Relaxed structures from a DFT study of an As dangling bond (backed by three Ga) near the interface of HfO2 on GaAs(110)

They can include metastable forms and reference structures, such as a clean host or a free molecule. Learned potentials proposed many of the starting structures, and made any amorphous part.

A reaction's end (As48ClGa48H4Hf39O78, net moment 1 μB), relaxed in r2SCAN:
218
Lattice="11.3358 0 0 0 12.0234 0 -0.0142 0.5917 27.5038" pbc="T T T"
As 7.057 0.122 0.028
Ga 8.2 2.287 0.094
As 1.294 0.135 0.316
As 6.905 4.393 0.286
Ga 2.863 2.067 0.45
As 1.364 4.055 0.46
Ga 8.707 10.366 0.485
Ga 8.524 6.167 0.643
Ga 2.681 10.157 0.554
As 1.305 8.096 0.723
As 7.339 8.3 0.733
Ga 2.646 6.056 0.8
Ga 5.867 0.196 2.216
As 9.834 2.188 2.196
Ga 0.043 0.236 2.4
As 4.327 2.137 2.435
Ga 5.685 4.191 2.412
As 4.33 10.248 2.376
Ga -0.002 4.089 2.459
As 4.336 6.223 2.519
As 9.982 6.146 2.574
Ga 5.724 8.244 2.562
As 9.976 10.263 2.571
Ga 11.279 8.212 2.694
Ga 8.542 2.166 4.299
As 1.451 0.227 4.436
As 7.101 0.185 4.368
Ga 2.94 2.171 4.447
As 1.482 4.165 4.421
As 7.102 4.167 4.427
Ga 2.891 10.248 4.396
Ga 2.875 6.194 4.489
Ga 8.503 6.166 4.508
As 7.131 8.213 4.545
Ga 8.526 10.233 4.519
As 1.485 8.223 4.563
As 9.945 2.198 6.344
Ga 5.712 0.181 6.382
Ga 0.051 4.184 6.401
Ga 5.708 4.178 6.446
As 4.27 10.224 6.435
Ga 0.047 0.2 6.458
As 4.294 2.183 6.48
As 4.295 6.2 6.495
As 9.959 6.196 6.476
Ga 0.043 8.203 6.536
Ga 5.695 8.215 6.505
As 9.969 10.219 6.504
Ga 8.539 2.188 8.359
As 1.475 4.203 8.389
As 7.133 12.2 8.375
As 1.428 0.199 8.5
Ga 2.871 2.176 8.477
As 7.11 4.196 8.454
Ga 2.891 6.198 8.505
Ga 8.534 6.197 8.467
As 1.461 8.202 8.527
As 7.116 8.22 8.495
Ga 2.861 10.221 8.453
Ga 8.568 10.198 8.514
As 9.991 2.216 10.339
Ga 0.084 4.205 10.373
Ga 5.654 4.183 10.447
Ga 5.699 12.197 10.358
As 4.259 2.168 10.485
As 4.28 6.224 10.526
As 9.946 6.186 10.46
Ga 0.07 8.149 10.549
Ga 5.673 8.242 10.475
As 4.218 10.232 10.477
As 10.009 10.181 10.521
Ga 0.049 12.216 10.559
As 7.29 12.201 12.222
Ga 8.519 2.285 12.265
As 1.542 4.181 12.325
As 7.046 4.204 12.438
Ga 8.403 6.22 12.37
As 7.044 8.246 12.471
Ga 8.589 10.134 12.522
Ga 2.752 10.21 12.503
Ga 2.929 2.137 12.59
As 1.464 8.124 12.58
Ga 2.992 6.148 12.658
As 1.381 12.242 12.652
Ga 5.68 12.095 13.953
Ga 0.011 4.514 14.148
As 10.04 2.355 14.201
As 9.682 6.245 14.41
Ga 11.182 8.199 14.435
As 4.167 10.228 14.412
Ga 5.705 4.161 14.53
Ga 5.66 8.247 14.523
As 4.357 2.073 14.561
Ga 11.127 12.237 14.646
As 4.319 6.189 14.736
As 9.803 10.203 14.677
H 8.992 2.423 15.29
O 1.207 5.118 15.378
O 6.484 11.676 15.603
H 6.604 8.48 15.741
O 7.023 4.126 15.938
O 0.398 8.041 16.315
O 0.076 0.721 16.509
Hf 4.365 11.922 16.649
Hf 8.324 5.633 16.739
Hf 1.556 6.271 16.839
O 8.658 7.893 17.197
O 9.054 3.832 17.299
O 6.512 6.293 17.42
Hf 10.233 9.066 17.36
Hf 7.242 11.633 17.396
O 3.068 1.197 17.458
O 5.838 1.205 17.467
O 2.722 10.754 17.488
Hf 6.91 2.878 17.614
O 3.214 7.493 17.62
O 8.511 1.332 17.651
Hf 10.379 2.351 17.663
O 2.871 4.927 17.705
O 5.074 3.794 17.831
O 5.364 10.527 17.798
O 8.983 10.669 17.805
O 0.195 5.517 18
Hf 4.622 5.944 18.031
Hf 1.281 12.195 18.067
O 1.069 2.475 18.191
Hf 3.194 3.026 18.386
Hf 3.679 9.29 18.507
O 8.72 5.964 18.724
O 0.048 10.433 18.701
Hf 7.392 7.57 18.926
O 10.793 0.937 19.127
O 10.638 7.94 19.053
O 5.252 7.769 19.217
O 7.261 11.805 19.484
O 7.14 3.223 19.646
Hf 10.549 5.93 19.625
Hf 9.33 11.681 19.626
O 10.407 3.453 19.655
O 7.67 9.28 19.847
O 2.142 9.065 19.872
O 1.916 0.699 19.977
O 4.32 2.158 20.024
O 2.231 3.765 20.046
O 4.885 5.232 19.981
O 4.182 10.379 20.235
Hf 0.152 9.153 20.411
Hf 0.711 2.422 20.45
Hf 6.264 10.486 20.637
O 7.217 6.744 20.764
Hf 8.763 3.376 20.92
O 8.934 1.252 20.977
Hf 5.507 3.455 20.967
O 0.666 6.386 21.021
O 10.112 10.6 21.116
Hf 3.469 0.583 21.246
O 9.417 5.265 21.194
Hf 5.25 6.809 21.287
O 3.276 7.066 21.428
Hf 2.264 5.177 21.555
O 5.411 12.14 21.586
O 10.072 8.066 21.688
Hf 3.131 9.171 21.776
O 5.308 8.824 21.869
O 0.154 1.306 22.099
O 0.881 3.711 22.116
O 7.204 4.312 22.101
O 4.102 4.289 22.247
O 1.146 8.91 22.244
O 7.509 10.862 22.288
Hf 8.182 6.217 22.538
O 2.898 1.88 22.585
O 2.945 11.084 22.55
O 5.912 2.314 22.721
Hf 9.169 9.586 22.799
Hf 9.661 0.903 22.882
O 9.311 3.007 22.853
Hf 0.199 7.253 23.064
O 7.752 8.149 23.088
O 5.856 6.505 23.191
O 1.769 5.892 23.381
Hf 6.23 12.267 23.395
O 9.991 6.043 23.598
Hf 0.915 2.445 23.768
O 10.14 11.169 23.776
O 3.495 8.743 23.901
Hf 5.932 8.708 23.922
O 7.899 1.143 24.038
Hf 4.209 3.051 23.972
Hf 7.577 3.178 24.004
O 5.255 10.629 24.043
O 10.279 8.584 24.183
O 4.579 0.987 24.526
O 7.804 5.327 24.465
Hf 3.368 11.429 24.54
O 10.675 1.489 24.64
O 1.684 12.53 24.663
O 2.408 3.239 24.848
O 3.989 5.061 24.787
O 0.164 4.251 24.929
O 5.909 3.558 25.018
Cl 7.752 10.031 25.147
Hf 5.799 5.718 25.166
O 0.89 7.289 25.184
Hf 2.023 5.277 25.293
O 0.983 9.904 25.323
Hf 9.787 5.118 25.371
Hf 11.31 11.708 25.4
O 5.675 7.654 25.548
Hf 2.579 8.548 25.629
O 8.798 3.389 25.794
Hf 10.743 8.613 26.084
O 3.43 10.333 26.29
O 3.124 6.787 26.437
O 9.74 6.81 26.576
O 10.135 10.488 26.71
H 3.912 2.661 26.81
H 6.37 8.773 27.092

A reaction's end (As48ClGa48H4Hf39O78, net moment 1 μB), relaxed in r2SCAN:
218
Lattice="11.3358 0 0 0 12.0234 0 -0.0142 0.5917 27.5038" pbc="T T T"
As 7.064 0.157 0.031
Ga 8.227 2.295 0.115
As 1.223 0.174 0.335
As 6.853 4.35 0.274
Ga 2.823 2.09 0.457
As 1.354 4.103 0.451
Ga 8.737 10.446 0.532
Ga 8.425 6.15 0.552
Ga 2.596 10.197 0.597
As 1.26 8.106 0.74
Ga 2.663 6.097 0.769
As 7.367 8.394 0.827
Ga 5.836 0.216 2.213
As 9.82 2.251 2.218
Ga 0.027 0.31 2.439
As 4.293 2.158 2.44
Ga 5.657 4.206 2.415
Ga 11.294 4.176 2.438
As 4.283 10.279 2.402
As 9.882 6.228 2.534
As 4.329 6.254 2.515
As 9.989 10.322 2.614
Ga 11.25 8.247 2.713
Ga 5.696 8.286 2.653
Ga 8.515 2.206 4.312
As 7.076 0.219 4.367
As 1.447 4.221 4.406
As 7.07 4.197 4.435
Ga 2.866 10.29 4.423
As 1.435 0.273 4.464
Ga 2.911 2.221 4.453
Ga 2.86 6.235 4.487
Ga 8.469 6.196 4.518
Ga 8.507 10.277 4.541
As 7.121 8.25 4.607
As 1.463 8.257 4.575
Ga 5.688 0.219 6.385
As 9.925 2.232 6.351
Ga 0.033 4.219 6.4
Ga 0.025 0.238 6.478
As 4.269 2.223 6.484
Ga 5.685 4.214 6.458
As 4.274 6.234 6.498
As 9.94 6.225 6.475
Ga 0.022 8.233 6.546
Ga 5.667 8.252 6.548
As 4.247 10.259 6.457
As 9.954 10.252 6.519
As 7.114 0.206 8.377
Ga 8.521 2.217 8.365
As 1.457 4.23 8.388
As 1.411 0.229 8.514
Ga 2.854 2.205 8.485
As 7.094 4.224 8.459
Ga 2.871 6.225 8.507
Ga 8.517 6.225 8.47
As 1.442 8.229 8.533
As 7.103 8.248 8.52
Ga 2.84 10.25 8.471
Ga 8.55 10.23 8.525
As 9.974 2.239 10.343
Ga 0.068 4.226 10.373
Ga 5.686 12.218 10.364
As 4.249 2.19 10.488
Ga 5.642 4.205 10.453
As 4.268 6.245 10.523
As 9.932 6.207 10.46
Ga 5.66 8.264 10.496
As 9.993 10.206 10.528
As 4.207 10.253 10.486
Ga 0.052 8.171 10.554
Ga 0.033 12.24 10.57
As 7.279 12.215 12.226
Ga 8.506 2.3 12.272
As 1.534 4.195 12.32
As 7.034 4.221 12.442
Ga 8.394 6.234 12.375
As 7.036 8.26 12.487
Ga 8.582 10.146 12.535
Ga 2.739 10.225 12.507
Ga 2.923 2.155 12.595
Ga 2.983 6.161 12.65
As 1.454 8.137 12.577
As 1.375 12.259 12.654
Ga 5.67 12.099 13.96
Ga 0.007 4.513 14.146
As 10.034 2.356 14.199
As 9.684 6.248 14.407
Ga 11.184 8.199 14.437
As 4.155 10.234 14.414
Ga 5.693 4.173 14.536
Ga 5.647 8.255 14.536
As 4.352 2.086 14.564
Ga 11.127 12.238 14.644
As 4.3 6.201 14.728
As 9.805 10.205 14.679
H 8.988 2.428 15.288
O 1.203 5.104 15.378
O 6.473 11.668 15.607
H 6.582 8.481 15.76
O 7.018 4.129 15.935
O 0.413 8.034 16.311
O 0.088 0.713 16.5
Hf 8.331 5.627 16.734
Hf 4.375 11.905 16.659
Hf 1.579 6.259 16.833
O 8.673 7.883 17.187
O 9.062 3.822 17.283
O 6.52 6.285 17.435
Hf 10.251 9.049 17.367
Hf 7.256 11.632 17.397
O 3.082 1.189 17.456
O 5.846 1.202 17.47
O 2.726 10.742 17.501
O 8.521 1.323 17.64
Hf 6.92 2.872 17.608
Hf 10.39 2.343 17.658
O 2.898 4.912 17.682
O 3.228 7.475 17.65
O 5.37 10.523 17.809
O 8.986 10.646 17.788
O 5.094 3.799 17.857
O 0.234 5.507 18.01
Hf 4.637 5.936 18.065
Hf 1.292 12.193 18.062
O 1.085 2.463 18.182
Hf 3.208 3.019 18.383
Hf 3.683 9.279 18.528
O 8.759 5.958 18.703
O 0.027 10.435 18.725
Hf 7.423 7.559 18.926
O 10.809 0.922 19.116
O 10.662 7.935 19.057
O 5.284 7.796 19.23
O 7.286 11.766 19.477
O 7.151 3.211 19.632
O 10.423 3.421 19.632
Hf 10.578 5.926 19.624
Hf 9.365 11.641 19.612
O 2.145 9.061 19.897
O 7.72 9.249 19.883
O 1.937 0.695 19.967
O 4.339 2.164 20.025
O 2.241 3.766 20.035
O 4.856 5.255 20.018
O 4.209 10.325 20.248
Hf 0.73 2.415 20.442
Hf 0.16 9.15 20.44
Hf 6.28 10.453 20.634
O 7.232 6.666 20.721
Hf 8.779 3.322 20.895
O 8.943 1.212 20.953
Hf 5.518 3.473 20.97
O 0.691 6.375 21.026
Hf 3.489 0.597 21.234
O 9.444 5.213 21.167
O 10.125 10.614 21.157
Hf 5.289 6.863 21.304
O 3.306 7.072 21.482
Hf 2.292 5.17 21.559
O 5.421 12.107 21.561
O 10.112 8.059 21.681
Hf 3.143 9.165 21.814
O 5.336 8.842 21.962
O 0.173 1.276 22.078
O 0.901 3.696 22.112
O 7.241 4.239 22.081
O 4.088 4.236 22.258
O 1.155 8.909 22.273
O 7.495 10.831 22.299
Hf 8.199 6.13 22.507
O 2.977 11.096 22.52
O 2.884 1.861 22.583
O 5.914 2.29 22.699
Hf 9.686 0.851 22.85
O 9.33 2.948 22.831
Hf 9.142 9.557 22.813
O 7.787 8.067 22.965
O 5.912 6.379 23.133
Hf 0.196 7.241 23.072
O 1.784 5.894 23.386
Hf 6.235 12.264 23.371
O 10.013 5.996 23.57
Hf 0.938 2.415 23.753
O 10.065 11.135 23.83
O 7.916 1.086 24.03
Hf 4.216 3.018 23.971
Hf 7.611 3.118 23.999
Hf 6.172 8.769 23.982
O 3.419 8.911 23.975
O 10.202 8.528 24.204
O 5.387 10.642 24.183
O 7.856 5.237 24.433
O 4.572 0.968 24.494
Hf 3.386 11.385 24.509
O 10.683 1.466 24.608
H 7.781 9.728 24.559
O 1.671 12.456 24.664
O 4.006 5.037 24.8
O 2.419 3.212 24.85
O 0.194 4.219 24.914
O 5.935 3.496 25.001
Hf 5.854 5.65 25.106
O 0.852 7.264 25.201
Hf 2.044 5.267 25.283
O 0.847 9.863 25.343
Hf 9.815 5.078 25.353
Hf 11.27 11.7 25.413
O 6.074 7.54 25.479
Hf 2.481 8.584 25.657
O 8.831 3.354 25.81
Hf 10.667 8.6 26.095
O 3.234 10.427 26.3
O 3.154 6.838 26.407
O 9.692 6.765 26.563
O 9.992 10.463 26.667
H 3.881 2.654 26.827
Cl 5.708 9.706 27.058

A reaction's end (As48ClGa48H3Hf39O78), relaxed in r2SCAN:
217
Lattice="11.3358 0 0 0 12.0234 0 -0.0142 0.5917 27.5038" pbc="T T T"
As 7.098 0.1 0.033
Ga 8.22 2.279 0.112
As 1.266 0.141 0.292
As 6.911 4.384 0.29
Ga 2.851 2.062 0.44
As 1.293 4.007 0.446
Ga 2.626 10.156 0.552
Ga 8.843 10.471 0.582
Ga 8.572 6.116 0.652
As 1.259 8.084 0.715
As 7.51 8.348 0.742
Ga 2.556 6.014 0.805
Ga 5.869 0.202 2.212
As 9.819 2.178 2.215
As 4.285 10.28 2.347
Ga 0.08 0.279 2.413
As 4.317 2.129 2.423
Ga 5.68 4.181 2.414
Ga 5.588 8.244 2.394
Ga 11.329 4.062 2.485
As 4.289 6.185 2.475
As 9.991 6.131 2.604
Ga 11.288 8.199 2.719
As 10.055 10.288 2.652
Ga 8.523 2.16 4.318
As 1.464 0.237 4.445
As 7.083 0.177 4.368
As 1.485 4.154 4.427
As 7.085 4.152 4.428
As 7.13 8.205 4.365
Ga 2.877 10.251 4.405
Ga 2.955 2.174 4.462
Ga 8.482 6.149 4.506
Ga 2.869 6.19 4.494
Ga 8.513 10.245 4.522
As 1.492 8.212 4.573
As 9.935 2.189 6.348
Ga 5.702 0.18 6.391
Ga 0.036 4.182 6.404
Ga 5.682 8.213 6.407
As 4.267 10.216 6.423
Ga 0.03 0.2 6.457
As 4.294 2.177 6.494
Ga 5.702 4.175 6.458
As 4.299 6.188 6.478
As 9.942 6.19 6.468
Ga 0.027 8.2 6.538
As 9.954 10.206 6.503
Ga 8.525 2.189 8.367
As 1.467 4.198 8.386
As 7.104 8.21 8.421
Ga 2.845 10.216 8.446
As 7.126 12.191 8.379
As 1.418 0.185 8.49
Ga 2.851 2.173 8.48
As 7.103 4.186 8.46
Ga 2.879 6.202 8.495
Ga 8.518 6.194 8.465
As 1.454 8.19 8.518
Ga 8.552 10.195 8.512
As 9.984 2.209 10.341
Ga 0.069 4.208 10.372
Ga 5.635 4.182 10.448
Ga 5.65 8.24 10.422
Ga 5.68 12.198 10.353
As 4.242 2.161 10.491
As 4.268 6.213 10.517
As 9.936 6.181 10.457
Ga 0.058 8.149 10.541
As 4.206 10.224 10.466
As 10.001 10.165 10.516
Ga 0.029 12.212 10.548
As 7.278 12.193 12.217
Ga 8.499 2.284 12.258
As 1.522 4.179 12.336
As 7.03 4.197 12.444
Ga 8.385 6.218 12.362
As 7.026 8.235 12.426
Ga 8.569 10.129 12.502
Ga 2.742 10.213 12.5
Ga 2.905 2.137 12.59
As 1.456 8.12 12.576
As 1.365 12.234 12.645
Ga 2.973 6.152 12.652
Ga 5.672 12.114 13.943
As 10.016 2.343 14.207
Ga 11.319 4.506 14.154
As 9.659 6.244 14.416
Ga 11.171 8.197 14.424
As 4.163 10.232 14.409
Ga 5.683 4.17 14.531
Ga 5.652 8.245 14.489
As 4.335 2.072 14.572
Ga 11.113 12.229 14.636
As 4.293 6.194 14.746
As 9.784 10.192 14.682
H 8.964 2.402 15.295
O 1.161 5.074 15.421
O 6.489 11.699 15.599
H 6.633 8.462 15.683
O 7.003 4.135 15.961
O 0.392 8.023 16.317
O 0.062 0.724 16.517
Hf 4.352 11.937 16.623
Hf 8.308 5.628 16.744
Hf 1.55 6.261 16.838
O 8.643 7.901 17.222
O 9.041 3.826 17.312
Hf 10.226 9.069 17.338
O 6.508 6.31 17.445
Hf 7.213 11.618 17.396
O 3.064 1.202 17.468
O 5.835 1.203 17.479
O 2.721 10.762 17.485
Hf 6.906 2.876 17.628
O 3.223 7.495 17.642
O 8.512 1.316 17.712
Hf 10.371 2.344 17.66
O 2.875 4.925 17.713
O 5.358 10.514 17.76
O 8.956 10.655 17.821
O 5.079 3.797 17.865
O 0.211 5.526 18.042
Hf 4.621 5.95 18.042
Hf 1.278 12.198 18.061
O 1.063 2.475 18.204
Hf 3.192 3.029 18.389
Hf 3.695 9.303 18.489
O 8.708 5.962 18.744
O 0.05 10.431 18.674
Hf 7.405 7.577 18.948
O 10.636 7.942 19.048
O 10.796 0.94 19.14
O 5.265 7.778 19.252
O 7.229 11.772 19.503
Hf 10.537 5.937 19.646
Hf 9.308 11.701 19.607
O 7.137 3.232 19.664
O 10.399 3.457 19.675
O 2.144 9.083 19.867
O 7.696 9.263 19.936
O 1.917 0.682 19.984
O 4.328 2.154 20.041
O 4.877 5.244 20.005
O 2.234 3.753 20.057
O 4.212 10.355 20.228
Hf 0.703 2.411 20.445
Hf 0.156 9.164 20.377
Hf 6.273 10.468 20.692
O 7.218 6.768 20.81
Hf 8.759 3.385 20.936
O 8.903 1.247 20.981
Hf 5.506 3.465 20.978
O 0.662 6.379 21.041
O 10.117 10.612 21.094
Hf 3.475 0.595 21.241
O 9.398 5.275 21.225
Hf 5.244 6.817 21.299
O 3.269 7.069 21.458
Hf 2.256 5.163 21.564
O 5.408 12.113 21.614
O 10.053 8.043 21.664
Hf 3.117 9.169 21.759
O 5.283 8.827 21.931
O 0.128 1.279 22.089
O 0.868 3.698 22.117
O 7.198 4.322 22.128
O 1.127 8.918 22.234
O 4.087 4.279 22.264
O 7.522 10.868 22.376
O 2.998 11.074 22.546
O 2.869 1.875 22.578
Hf 8.161 6.24 22.575
O 5.899 2.314 22.722
Hf 9.175 9.566 22.728
Hf 9.631 0.879 22.879
O 9.297 2.982 22.863
Hf 0.189 7.25 23.06
O 5.858 6.497 23.215
O 7.719 8.219 23.208
O 1.762 5.89 23.39
Hf 6.217 12.284 23.416
O 9.974 6.054 23.615
Hf 0.91 2.412 23.747
O 10.019 11.133 23.819
O 3.479 8.838 23.934
Hf 4.189 3.025 23.978
Hf 7.573 3.177 24.019
Hf 5.829 8.645 23.999
O 7.881 1.135 24.069
O 10.232 8.597 24.165
O 5.408 10.614 24.213
O 4.548 0.955 24.509
O 7.794 5.319 24.491
Hf 3.379 11.357 24.543
O 10.678 1.452 24.621
O 1.698 12.46 24.652
O 3.966 5.016 24.806
O 2.386 3.197 24.852
O 0.147 4.218 24.896
O 5.894 3.518 25.032
Hf 5.771 5.667 25.196
O 0.839 7.285 25.169
Hf 1.99 5.237 25.292
O 0.949 9.868 25.318
Hf 9.79 5.096 25.376
Hf 11.304 11.685 25.396
O 5.424 7.562 25.583
Hf 2.541 8.515 25.659
O 8.801 3.371 25.798
Cl 7.597 9.366 25.858
Hf 10.691 8.611 26.069
O 3.392 10.302 26.314
O 3.016 6.728 26.442
O 9.752 6.777 26.592
O 10.14 10.513 26.721
H 3.903 2.671 26.801

A reaction's end (As48ClGa48H4Hf39O78, net moment 1 μB), relaxed in HSE06:
218
Lattice="11.3358 0 0 0 12.0234 0 -0.0142 0.5917 27.5038" pbc="T T T"
As 7.06 0.115 0.029
Ga 8.202 2.282 0.092
As 1.291 0.13 0.318
As 6.908 4.387 0.285
Ga 2.863 2.059 0.45
As 1.369 4.048 0.464
Ga 8.711 10.36 0.479
Ga 8.529 6.161 0.64
Ga 2.68 10.155 0.553
As 1.305 8.091 0.728
As 7.338 8.293 0.724
Ga 2.649 6.05 0.797
Ga 5.869 0.191 2.213
As 9.83 2.184 2.192
Ga 0.038 0.234 2.4
As 4.329 2.13 2.434
Ga 5.684 4.186 2.408
As 4.329 10.247 2.375
Ga 11.333 4.084 2.458
As 4.338 6.22 2.519
As 9.983 6.143 2.575
Ga 5.723 8.242 2.554
As 9.973 10.259 2.571
Ga 11.276 8.21 2.699
Ga 8.541 2.163 4.296
As 1.448 0.224 4.435
As 7.1 0.182 4.366
Ga 2.941 2.167 4.445
As 1.482 4.161 4.419
As 7.101 4.163 4.426
Ga 2.89 10.247 4.393
Ga 2.875 6.19 4.486
Ga 8.5 6.163 4.507
As 7.13 8.21 4.54
Ga 8.524 10.231 4.519
As 1.487 8.221 4.564
As 9.944 2.197 6.341
Ga 5.712 0.18 6.38
Ga 0.051 4.182 6.399
Ga 5.708 4.176 6.445
As 4.269 10.223 6.433
Ga 0.046 0.198 6.458
As 4.293 2.182 6.481
As 4.295 6.199 6.493
As 9.959 6.194 6.474
Ga 0.043 8.2 6.535
Ga 5.694 8.214 6.501
As 9.968 10.217 6.503
Ga 8.539 2.187 8.356
As 1.476 4.203 8.387
As 7.133 12.199 8.373
As 1.426 0.199 8.501
Ga 2.87 2.174 8.477
As 7.109 4.195 8.455
Ga 2.891 6.197 8.503
Ga 8.533 6.196 8.465
As 1.461 8.202 8.526
As 7.116 8.22 8.492
Ga 2.861 10.221 8.452
Ga 8.569 10.197 8.514
As 9.992 2.218 10.336
Ga 0.085 4.206 10.371
Ga 5.652 4.183 10.447
Ga 5.7 12.196 10.357
As 4.259 2.167 10.486
As 4.28 6.226 10.524
As 9.946 6.186 10.458
Ga 0.071 8.148 10.549
Ga 5.672 8.244 10.471
As 4.216 10.234 10.477
As 10.01 10.181 10.52
Ga 0.049 12.216 10.562
As 7.3 12.2 12.213
Ga 8.519 2.289 12.262
As 1.547 4.182 12.322
As 7.042 4.206 12.441
Ga 8.402 6.221 12.367
As 7.044 8.247 12.467
Ga 8.594 10.13 12.523
Ga 2.751 10.212 12.504
Ga 2.929 2.135 12.591
As 1.464 8.124 12.579
Ga 2.994 6.149 12.656
As 1.379 12.244 12.656
Ga 5.694 12.092 13.949
Ga 0.019 4.522 14.147
As 10.042 2.365 14.194
As 9.685 6.251 14.405
Ga 11.188 8.203 14.438
As 4.174 10.233 14.407
Ga 5.705 4.161 14.538
Ga 5.66 8.246 14.52
As 4.367 2.066 14.553
As 4.315 6.19 14.733
As 9.809 10.208 14.675
Ga 11.127 12.248 14.65
H 9.002 2.441 15.29
O 1.199 5.122 15.388
O 6.47 11.68 15.612
H 6.614 8.47 15.735
O 7.016 4.128 15.949
O 0.396 8.046 16.316
O 0.076 0.737 16.508
Hf 4.363 11.933 16.647
Hf 8.321 5.632 16.74
Hf 1.563 6.277 16.84
O 8.655 7.89 17.197
O 9.046 3.828 17.301
O 6.514 6.292 17.428
Hf 10.226 9.066 17.362
Hf 7.233 11.629 17.404
O 3.065 1.21 17.453
O 5.84 1.205 17.472
O 2.724 10.769 17.491
Hf 6.909 2.877 17.623
O 3.218 7.496 17.626
O 8.51 1.331 17.663
Hf 10.375 2.351 17.668
O 2.879 4.93 17.7
O 5.076 3.797 17.847
O 5.356 10.533 17.793
O 8.975 10.667 17.804
O 0.211 5.54 18.016
Hf 4.624 5.945 18.037
Hf 1.284 12.212 18.067
O 1.068 2.475 18.197
Hf 3.191 3.032 18.39
Hf 3.676 9.299 18.507
O 8.725 5.965 18.718
O 0.034 10.442 18.7
Hf 7.394 7.564 18.924
O 10.8 0.943 19.125
O 10.634 7.95 19.059
O 5.251 7.762 19.219
O 7.267 11.796 19.487
Hf 10.55 5.94 19.631
Hf 9.335 11.688 19.619
O 7.138 3.219 19.653
O 10.405 3.452 19.655
O 7.649 9.274 19.841
O 2.14 9.082 19.874
O 1.922 0.711 19.976
O 4.315 2.167 20.031
O 2.227 3.774 20.043
O 4.878 5.237 19.991
O 4.191 10.368 20.233
Hf 0.712 2.428 20.448
Hf 0.148 9.165 20.412
Hf 6.265 10.484 20.645
O 7.215 6.739 20.763
Hf 8.762 3.376 20.92
O 8.943 1.253 20.977
Hf 5.504 3.462 20.972
O 0.664 6.377 21.03
O 10.102 10.602 21.112
Hf 3.472 0.593 21.249
O 9.409 5.266 21.19
Hf 5.251 6.822 21.28
O 3.279 7.069 21.435
Hf 2.266 5.175 21.564
O 5.409 12.14 21.584
O 10.082 8.077 21.687
Hf 3.126 9.173 21.779
O 5.302 8.828 21.879
O 0.155 1.312 22.096
O 0.895 3.705 22.119
O 7.204 4.305 22.099
O 1.145 8.911 22.237
O 4.099 4.28 22.253
O 7.501 10.855 22.296
Hf 8.174 6.213 22.539
O 2.951 11.09 22.54
O 2.896 1.878 22.595
O 5.908 2.316 22.725
Hf 9.17 9.587 22.802
Hf 9.666 0.91 22.885
O 9.303 3.005 22.851
Hf 0.195 7.254 23.06
O 7.755 8.149 23.083
O 5.863 6.507 23.184
O 1.768 5.899 23.382
Hf 6.229 12.27 23.393
O 9.982 6.049 23.597
Hf 0.933 2.432 23.763
O 10.136 11.173 23.774
Hf 5.942 8.709 23.922
O 3.478 8.787 23.912
O 7.897 1.144 24.031
Hf 4.209 3.044 23.977
Hf 7.576 3.177 24.006
O 5.271 10.63 24.054
O 10.282 8.585 24.179
O 4.579 0.977 24.517
O 7.803 5.32 24.46
Hf 3.375 11.41 24.533
O 10.688 1.485 24.633
O 1.688 12.511 24.665
O 2.408 3.239 24.85
O 3.988 5.055 24.788
O 0.167 4.259 24.931
O 5.909 3.561 25.015
Hf 5.795 5.715 25.157
O 0.884 7.291 25.184
Cl 7.762 10.013 25.151
Hf 2.02 5.274 25.291
O 0.972 9.896 25.334
Hf 9.787 5.117 25.364
Hf 11.312 11.703 25.399
O 5.674 7.648 25.537
Hf 2.566 8.548 25.638
O 8.799 3.392 25.795
Hf 10.739 8.609 26.079
O 3.42 10.332 26.294
O 3.114 6.784 26.434
O 9.739 6.804 26.575
O 10.135 10.486 26.709
H 3.92 2.647 26.811
H 6.375 8.758 27.078
